Computed values

DFT (PBEsol) run on La8PtPd5 (space group I-4), neutral La vacancy (next to 3 Pd), 28-atom cell finished: electronic density of states near the Fermi level (within about 0.4 eV) = 0.903 states/eV per atom